{"compound": "amorphous Ga-Zn-O with Ga:Zn = 1:5", "system": "O atom (bonded to 4 Zn; 3.54 Å from the defect) at an O vacancy (charge +2; the missing O was bonded to 1 Ga and 2 Zn; nearest metals Zn at 2.2 Å, Zn at 2.3 Å, Ga at 2.7 Å, Ga at 3.1 Å and Zn at 3.3 Å)", "method": "r2SCAN meta-GGA", "remark": "such values missed their lab check; a learned potential made the glass; includes a lasting rearrangement of the glass", "¹⁷O C_Q [MHz]": 2.53, "asymmetry parameter of the nuclear quadrupole interaction": 0.85}
{"compound": "amorphous indium gallium zinc oxide with an atomic ratio of In:Ga:Zn = 1:4:1", "system": "O atom (bonded to 3 Ga at 1.79 to 1.95 Å), defect-free, melt-quenched sample 4", "method": "r2SCAN meta-GGA", "remark": "such values missed their lab check; a learned potential made the glass", "¹⁷O C_Q [MHz]": 5.17, "asymmetry parameter of the nuclear quadrupole interaction": 0.45}
{"compound": "amorphous indium gallium zinc oxide with an atomic ratio of In:Ga:Zn = 1:3:6", "system": "O atom (bonded to 2 Ga and 1 Zn; 2.60 Å from the defect) at interstitial H (charge -1; as H on metal; nearest metals Zn at 1.6 Å, Zn at 1.8 Å, Zn at 2.6 Å, Ga at 2.9 Å and Ga at 3.4 Å)", "method": "LAK on r²SCAN geometries", "remark": "such values missed their lab check; a learned potential made the glass; usually not the lowest form at this charge; includes a lasting rearrangement of the glass", "¹⁷O C_Q [MHz]": 4.12}
{"compound": "amorphous indium gallium zinc oxide with an atomic ratio of In:Ga:Zn = 1:3:2", "system": "O atom (bonded to 1 In and 2 Ga; 3.78 Å from the defect) at an O vacancy (charge +2; the missing O was bonded to 1 In, 2 Ga and 1 Zn; nearest metals In at 2.1 Å, Zn at 2.3 Å, Ga at 2.4 Å, Ga at 2.4 Å and In at 2.8 Å)", "method": "r2SCAN meta-GGA", "remark": "such values missed their lab check; a learned potential made the glass", "¹⁷O C_Q [MHz]": 3.40, "asymmetry parameter of the nuclear quadrupole interaction": 0.68}
{"compound": "amorphous indium gallium zinc oxide with an atomic ratio of In:Ga:Zn = 1:1:2", "system": "O atom (bonded to 2 In and 1 Ga; 3.00 Å from the defect) at an O vacancy (charge 0; the missing O was bonded to 2 In and 2 Zn; nearest metals Zn at 1.6 Å, In at 1.9 Å, In at 2.4 Å, Zn at 2.6 Å and Ga at 3.3 Å)", "method": "r2SCAN meta-GGA", "remark": "such values missed their lab check; a learned potential made the glass", "¹⁷O C_Q [MHz]": 4.34, "asymmetry parameter of the nuclear quadrupole interaction": 0.60}
{"compound": "amorphous Ga-Zn-O with Ga:Zn = 1:1", "system": "O atom (bonded to 2 Ga and 1 Zn; 3.23 Å from the defect) at interstitial H (charge +1; as a hydroxyl; nearest metals Ga at 2.4 Å, Zn at 2.6 Å, Ga at 2.7 Å, Zn at 2.9 Å and Ga at 3.1 Å)", "method": "LAK on r²SCAN geometries", "remark": "such values missed their lab check; a learned potential made the glass", "¹⁷O C_Q [MHz]": 4.50}
{"compound": "amorphous In-Ga-O with In:Ga = 1:5", "system": "O atom (bonded to 1 In and 2 Ga; 2.40 Å from the defect) at an O vacancy holding one H (charge +1; as H on metal; the missing O was bonded to 3 Ga; nearest metals Ga at 1.9 Å, Ga at 2.1 Å, Ga at 2.4 Å, Ga at 3.4 Å and Ga at 3.6 Å)", "method": "HSE06 on r²SCAN geometries", "remark": "such values missed their lab check; a learned potential made the glass; includes a lasting rearrangement of the glass", "¹⁷O C_Q [MHz]": 7.18}
{"compound": "amorphous In-Ga-Zn oxide (In:Ga:Zn = 2:3:1)", "system": "O atom (bonded to 4 Ga; 2.67 Å from the defect) at an O vacancy holding one H (charge +1; as H on metal; the missing O was bonded to 1 In, 2 Ga and 1 Zn; nearest metals Ga at 2.0 Å, Zn at 2.1 Å, In at 2.3 Å, Ga at 2.4 Å and Ga at 3.4 Å)", "method": "r2SCAN meta-GGA", "remark": "such values missed their lab check; a learned potential made the glass; includes a lasting rearrangement of the glass", "¹⁷O C_Q [MHz]": 4.78, "asymmetry parameter of the nuclear quadrupole interaction": 0.48}
{"compound": "amorphous In-Zn-O with In:Zn = 2:1", "system": "O atom (bonded to 3 In and 1 Zn at 2.07 to 2.15 Å), defect-free, melt-quenched sample 4", "method": "r2SCAN meta-GGA", "remark": "such values missed their lab check; a learned potential made the glass; the sign means little, as η is near 1", "¹⁷O C_Q [MHz]": -0.54, "asymmetry parameter of the nuclear quadrupole interaction": 0.97}
{"compound": "amorphous indium gallium zinc oxide with an atomic ratio of In:Ga:Zn = 1:2:1", "system": "O atom (of a hydroxyl; neighbours Ga at 1.96 Å (which has 5 O), Ga at 2.22 Å (5 O), In at 2.29 Å (4 O); H at 0.972 Å; 0.97 Å from the defect) at interstitial H (charge -1; as a hydroxyl; nearest metals Ga at 2.5 Å, Ga at 2.5 Å, Ga at 2.8 Å, In at 2.8 Å and In at 3.0 Å)", "method": "r2SCAN meta-GGA", "remark": "such values missed their lab check; a learned potential made the glass; it may ionize in a larger cell; metals trap two of the electrons, and in HSE06 such forms are almost never as stable as charge +1; includes a lasting rearrangement of the glass", "¹⁷O C_Q [MHz]": -5.85, "asymmetry parameter of the nuclear quadrupole interaction": 0.58}
{"compound": "amorphous InGaZnO4 (cooled at 3 K/ps)", "system": "O atom (bonded to 1 In and 3 Zn; 3.18 Å from the defect) at interstitial H (charge +1; as a hydroxyl; nearest metals Zn at 2.3 Å, Zn at 2.4 Å, Zn at 2.5 Å, Ga at 2.6 Å and In at 2.9 Å)", "method": "LAK on r²SCAN geometries", "remark": "such values missed their lab check; a learned potential made the glass; includes a lasting rearrangement of the glass", "¹⁷O C_Q [MHz]": -2.72}
{"compound": "amorphous In-Ga oxide (In:Ga = 1:2)", "system": "O atom (bonded to 2 In and 1 Ga; 3.42 Å from the defect) at interstitial H (charge +1; as a hydroxyl; nearest metals Ga at 2.3 Å, In at 2.4 Å, In at 2.6 Å, Ga at 2.7 Å and In at 2.9 Å)", "method": "LAK on r²SCAN geometries", "remark": "such values missed their lab check; a learned potential made the glass", "¹⁷O C_Q [MHz]": 4.40}
{"compound": "amorphous indium gallium zinc oxide with an atomic ratio of In:Ga:Zn = 10:1:1", "system": "O atom (bonded to 4 In at 2.12 to 2.23 Å), defect-free, melt-quenched sample 5", "method": "HSE06 on r²SCAN geometries", "remark": "such values missed their lab check; a learned potential made the glass; the sign means little, as η is near 1", "¹⁷O C_Q [MHz]": -2.06}
{"compound": "amorphous In-Ga-Zn oxide (In:Ga:Zn = 3:2:1)", "system": "O atom (bonded to 1 In, 1 Ga and 2 Zn at 1.82 to 2.36 Å), defect-free, quenched sample 8", "method": "r2SCAN meta-GGA", "remark": "such values missed their lab check; a learned potential made the glass", "¹⁷O C_Q [MHz]": -2.86, "asymmetry parameter of the nuclear quadrupole interaction": 0.25}
{"compound": "amorphous indium gallium zinc oxide with an atomic ratio of In:Ga:Zn = 1:1:4", "system": "O atom (bonded to 1 In and 3 Zn; 2.92 Å from the defect) at an O vacancy holding two H (charge 0; as two H on metals; the missing O was bonded to 2 In and 2 Zn; nearest metals In at 2.0 Å, Zn at 2.1 Å, Zn at 2.2 Å, In at 2.9 Å and Ga at 3.1 Å)", "method": "LAK on r²SCAN geometries", "remark": "such values missed their lab check; a learned potential made the glass", "¹⁷O C_Q [MHz]": 2.25}
{"compound": "amorphous In-Ga-O with In:Ga = 2:1", "system": "O atom (bonded to 3 In and 1 Ga; 3.04 Å from the defect) at interstitial H (charge -1; as a hydroxyl; nearest metals In at 2.1 Å, In at 2.4 Å, In at 2.4 Å, In at 2.7 Å and In at 2.8 Å)", "method": "LAK on r²SCAN geometries", "remark": "such values missed their lab check; a learned potential made the glass; the structure isn't a minimum in HSE06; it may ionize in a larger cell; metals trap two of the electrons, and in HSE06 such forms are almost never as stable as charge +1", "¹⁷O C_Q [MHz]": -1.52}